## RuZrTi$_{2}$N$_{4}$ (P-6m2)
DFT (r2SCAN) results
DOS near E$_{F}$ (about ±0.2 eV): 0.725 states/eV per atom